Simulation summary

Pca2_1 HfO₂ (010) slab in vacuum (6 cation layers), top and bottom surfaces each losing 1 O per 26 Å² cell and gaining 2 F per O lost, polar direction c | r2SCAN+rVV10 (remark: not checked against measurements) | ECoN in cation layer 1 from the surface (mean of both sides): 5.8 | ECoN in cation layer 2 from the surface (mean of both sides): 6.8 | ECoN in cation layer 3 from the surface (mean of both sides): 6.85
a free-standing (100) film of 6 cation layers cut from tetragonal (P42/nmc) ZrO2, indexed on a 3.6 × 3.6 × 5.2 Å cell, bare | r2SCAN+rVV10 (remark: not checked against measurements; the film left that phase as it relaxed, and what it became depends on the search) | ECoN in cation layer 1 from the surface (mean of both sides): 5.6 | ECoN in cation layer 2 from the surface (mean of both sides): 6.5 | ECoN in cation layer 3 from the surface (mean of both sides): 6.4